Calculated properties

Within r2SCAN, a (001) slab of ordered CaCd0.75Zn0.25Hf2O6 in P-1, triclinic (remark: on (001), O next to Zn, H to O) is found to have a dissociation barrier of adsorbed H2O with the functional used in this calculation of 0.30 eV, a H2O dissociation TS energy (functional used in this trial) of -0.42 eV and a dissociative chemisorption energy of H2O with neighbouring fragments, using the run's exchange-correlation functional of -0.45 eV.